Calculated properties

| compound | symmetry | system | experimental value | functional | remark | magnetization M [μ_B/atom] |
|---|---|---|---|---|---|---|
| TiCoPtAl | #99 | with the lattice vectors of TiRuPtAl | - | DFT (LDA) | - | 0.00 |
| Ni | - | - | saturation moment per atom = 0.6 μB (bulk value) | DFT-PBE | - | 0.63 |
| MnNiP | P-62m | - | - | DFT (LDA) | - | 0.72 |
| VMoS2Se2 | #187 | under 4.5 GPa pressure | - | DFT-PBE | - | 0.13 |
| PdNi | #166 | uniaxially strained by -1% along [11-20] | - | DFT-PBE | - | 0.50 |
| RhCo | R-3m | at 4 GPa | - | PBE+rVV10L | - | 1.07 |
| AuMn | #221 | - | - | DFT-PBEsol | not the ground state | 2.02 |
| Mo3Mn3IrCo | #6 | with the lattice vectors of Mo3Mn3IrPt | - | DFT (LDA) | - | 0.18 |
| Sr2CuSbO6 | #225 | - | - | SCAN | - | 0.20 |
| L12 TiCo3 | Pm-3m | - | - | DFT-r2SCAN | doubtful | 0.69 |
| Mn2FePtPd4 | #25 | with the lattice vectors of Mn2FePtNi4 | - | DFT-PBEsol | - | 1.07 |
| CoAuIn2 | Cmmm | +3% biaxial strain in the (100) plane, other dimensions held | - | DFT-PBE | doubtful | 0.31 |
| FeGa2Te4 | P-42m | at 1.5 GPa | - | DFT-PBE | - | 0.00 |
| La2CoSnO6 | #225 | - | - | DFT (LDA) | - | 0.01 |
| MnFe4 | #139 | ε_biax = -1% in the (001) plane | - | SCAN | - | 2.74 |
| Ti8BiO7 | #65 | (001) biaxial strain, ε_∥ = +2.4%, ε_⊥ = 0 | - | DFT-PBE | - | 0.05 |